First-principles data

According to DFT (r2SCAN), V_{Ir}[0] in RhIr3Sr2 in R-3m (24-atom supercell) has a density of states within about 0.4 eV of the Fermi level of 0.918 states/eV per atom.